Simulation summary

Compound	System	Functional	Remark	Result
clean (0001) facet of Ru	reaction HfCp(NMe2)3 → C11H22HfN3* + H* (by C-H scission; HfCp(NMe2)3 = (cyclopentadienyl)tris(dimethylamido)hafnium) at a full inhibitor layer of 1,3-dimethylimidazol-2-ylidene (bound by IMe → C5H7N2* + ½ H2; 3.8 per nm²), 1.57 nm² surface unit cell	r2SCAN+rVV10	not checked against measurements; from a constrained structure, not a true saddle	transition-state energy relative to the separated reactants 2.98 eV; activation barrier relative to the adsorbed state 3.68 eV; transition-state energy difference between the inhibited and uninhibited surfaces (inhibited − uninhibited, each at its best site) 6.03 eV
a-SiO₂ with an OH site density of 4.1 sites/nm²	reaction O-[C2H6ClSi]* + MoCl5 → O-MoCl4* + [C2H6ClSi]Cl at a full inhibitor layer of dichlorodimethylsilane (bound by SiMe2Cl2 + H* → SiC2H6Cl* + HCl; 2.8 per nm²), 1.45 nm² surface unit cell	optB88-vdW//r2SCAN+rVV10	not checked against measurements; an unconfirmed saddle; one patch of a glass that a learned potential made; the slab has a lower form	transition-state energy relative to the separated reactants 1.77 eV; activation barrier relative to the adsorbed state 2.45 eV